DFT results

| Crystal | Theory | Remark | log10 of the crossing frequency in s⁻¹ through a single pore from the gas at 1 bar, 25 °C | Decadic logarithm of the pre-exponential factor for sheet penetration (s⁻¹ per opening, free-gas reference at 1 bar, 25 °C) | log10 of the crossing frequency in s⁻¹ through a single pore from the gas at 1 bar, 400 °C | Decadic logarithm of the pre-exponential factor for sheet penetration (s⁻¹ per opening, free-gas reference at 1 bar, 400 °C) |
|---|---|---|---|---|---|---|
| one CH4 molecule on free-standing monolayer h-BN with a triangular nine-atom hole (six B and three N) whose 9 rim atoms each carry one H | transition-state theory on r2SCAN+rVV10 | not checked against measurements; rough, by a factor of ten or more; no tunnelling | 5.1 | 5.5 | 6.1 | 6.3 |